At the r2SCAN+rVV10 level, one N2 molecule in amorphous Si42C10O64 cell representing H-free SiOC with 9 at.% C (at one supercell's bottleneck, ringed by 10 Si, 1 C and 9 O atoms and centred 2.35 Å from the nearest atom of the empty host, with a closest N–O contact of 2.56 Å) (remark: the glass is a bond-switching model; for the intact gas, which may also react with the glass) shows a hop length of 6.2 Å, a maximum displacement of any glass atom between the initial and final states of the hop of 0.1 Å, an energy barrier for that single jump from its higher-energy side at coarser settings of 0.93 eV and an energy barrier for that single jump from its lower-energy side at coarser settings of 0.94 eV.

According to ωB97M-V/SMD//B3LYP-D4, the first transition state in the aqueous cleavage of the Si-O bond of Si(OH)2-O in the ring Si(OH)2O(SiH2O)4 (a cluster model of SiO2) by H3PO4 (3 further explicit waters, etchant at 1 mol/L, associative path; at this point: Si-O forms) has a Wiberg bond order between the central Si and the leaving O of 0.62, a charge of the central Si in Knizia's intrinsic atomic orbital scheme of 1.88 e, a q_IAO(leaving O) of -1.03 e and a bond order (Wiberg) of the nascent Si–O bond of 0.27.

According to ωB97M-V//ωB97X-D3(BJ), the gas-phase dissociation SnMe2(OMe)2⁺ → SnMe(OMe)2 + CH3⁺ (remark: not checked against measurements) has an energy of dissociation at 0 K of 3.95 eV.

At the LAK on r2SCAN geometries level, an O atom (neighbours In at 2.09 Å (which has 5 O), In at 2.20 Å (6 O), In at 2.36 Å (5 O), In at 2.50 Å (6 O); 3.47 Å from the defect) at an O vacancy holding one H (charge 0; as H on metal; the missing O was bonded to 1 In, 1 Ga and 2 Zn; nearest metals Zn at 1.7 Å, In at 2.1 Å, Ga at 2.3 Å, Zn at 2.4 Å and In at 3.4 Å) in a-InGaZnO4 obtained at a quenching rate of 270 K ps⁻¹ (remark: a learned potential made the glass; it may ionize in a larger cell; this form is never the stable one in HSE06) shows an atomic s spin population ρs in the PAW sphere of 0.005 electrons and a p-orbital spin population in the atom's PAW sphere of 0.044 electrons.

According to HSE06 on r2SCAN+rVV10 geometries, a freestanding (100)-oriented monoclinic ZrO2 (P21/c) thin film with a thickness of 2 cation layers (before adsorption) (remark: not checked against measurements; the k-mesh can miss a band edge) has an electron affinity (EA) based on the bulk conduction band edge, averaged over the top and bottom surfaces of 3.03 eV.

According to harmonic transition-state theory on RPBE//rev-vdW-DF2, the reaction NbCp(CO)* → Nb(Cp)* + CO* on Si-terminated NbSi2(10-12) (remark: the surface itself rearranges; no saddle, as the path falls straight to the products) has a log₁₀ of the forward rate constant kf (s⁻¹) at 200 °C of 13.0, a log₁₀ of the forward rate constant kf (s⁻¹) at 300 °C of 13.1 and a log₁₀ of the forward rate constant kf (s⁻¹) at 400 °C of 13.1.

According to HISS, a Bi_Hf center in monoclinic HfO2 (total magnetization (μB): 1 for q = 0, 0 for q = -1) (remark: one charge is never the lowest (negative U); the host also self-traps holes; such values missed their lab check) has a vertical emission energy for recombination of a valence band hole with the defect in charge state -1 of 1.44 eV and a vertical absorption energy for exciting a valence band electron to the defect at charge 0 of 3.53 eV.

According to PBE0-D3(BJ)/SMD//B3LYP-D4, the reaction of SiF3-N(SiH3)2 (SiN cluster model) with liquid water to break the Si-N bond (model with 3 extra explicit waters, reacting associatively in pure water) (remark: this method missed its lab check; no saddle was found, so a constrained structure stands in for it) has a Gibbs free energy difference ΔG at 25 °C of transition state 1 (Si-O formation accompanied by H transfer) with respect to the sum of the isolated reactants of 36.0 kJ/mol.

According to r2SCAN+rVV10 + harmonic transition-state theory on rescaled rev-vdW-DF2 geometries and vibrations, H diffusion into the Ru(0001) surface (H coverage 1.7 atoms/nm², from the most stable surface site to the most stable subsurface site up to 2.15 Å deep, tunneling neglected) has a lg(k/s⁻¹) at 200 °C of 1.0, a lg(k/s⁻¹) at 300 °C of 3.1 and a lg(k/s⁻¹) at 400 °C of 4.6.

According to DFT-PBEsol, O_i in an a-HfO2 stack with TiN(001) electrodes on both sides (at a depth of 3.2 Å into the electrode from interface 1, 8.6×10¹³ cm⁻²) (remark: one site in one model; not checked against measurements) has an E^f at EF of the metal electrode, vs. O2 molecules of 1.55 eV.

At the r2SCAN + T-matrix and Boltzmann transport level, an As_P center in cubic AlP (uncharged) (remark: this method missed its lab check) shows a number density of defects degrading the 300 K lattice thermal conductivity by 10% of 1.1e+19 per cm³ and a number density of defects degrading the 300 K lattice thermal conductivity by 50% of 1.7e+20 per cm³.

According to HSE06-D3//r2SCAN+rVV10, hexafluoroacetylacetone (enol) adsorbed on fluorinated α-Al2O3(0001), with 15.3 bridging F per nm² (coverage 0.73 per nm², intact) (remark: not checked against measurements) has an adsorbate binding energy Eb (more negative = stronger binding) of -0.49 eV.

According to r2SCAN-D4//ωB97X-D3(BJ), gaseous V(NMe2)3 (name: tris(dimethylamido)vanadium) (remark: the singlet is spin-contaminated, so the true gap is probably about twice this) has a ΔE_elec(singlet − triplet) of 0.43 eV.

According to PBE0-D3(BJ)//ωB97X-D3(BJ), the gas-phase dissociative ionization e⁻ + AsH(NHMe)2 → As(NHMe)2 + H⁺ + 2 e⁻ (remark: not checked against measurements) has a thermochemical threshold Eth(0 K) of 16.46 eV.

At the rev-vdW-DF2 level, solid Co(C15H27Si)(C6H10) (C15H27Si has SMILES Cc1c(C)c([Si](C)(C)C(C)(C)C)[c-](C)c1C, C6H10 has SMILES C=C(C)C(=C)C) (hypothetical molecular crystal, P-1, primitive cell containing 2 f.u., structure prototype: the Rh analog) shows a D_calc of 1.219 g/cm^3.

According to PBE0-D3(BJ), gaseous SnMe3I has a Sn-C bond length (central atom to ligand) of 2.138 Å, a Sn-I bond length (central atom to ligand) of 2.715 Å, an intrinsic atomic orbital partial charge on the central tin of 1.09 e and a net Bader charge on the Sn center of 1.55 e.